{"compound": "Ir-rich planar antiphase boundary with habit plane (1 0 0) and shift vector 1/2[1 -1 1] in IrAl with the CsCl structure", "method": "RPBE", "remark": "not checked against measurements", "antiphase domain boundary energy at the elemental aluminum chemical potential [J/m²]": 4.006}
{"compound": "the Co-rich antiphase boundary on (1 1 1) with displacement vector 1/2[1 0 0] in fluorite CoSi2", "method": "DFT-PBEsol", "remark": "not checked against measurements", "antiphase domain boundary energy at the elemental silicon chemical potential [J/m²]": 0.506}
{"compound": "the Ru-rich antiphase boundary on (2 1 0) with displacement vector 1/2[1 -1 1] in CsCl-type RuAl", "method": "DFT-r2SCAN", "remark": "not checked against measurements", "antiphase domain boundary energy at the elemental aluminum chemical potential [J/m²]": 1.703}
{"compound": "Rh-rich planar antiphase boundary with habit plane (1 0 0) and shift vector 1/2[1 -1 1] in RhAl with the CsCl structure", "method": "RPBE", "remark": "not checked against measurements", "antiphase domain boundary energy at the elemental aluminum chemical potential [J/m²]": 3.945}
{"compound": "antiphase boundary on (0 0 1) with displacement vector 1/2[1 0 0] in fluorite NiSi2", "method": "RPBE", "remark": "not checked against measurements", "APB formation energy per unit area [J/m²]": 0.918}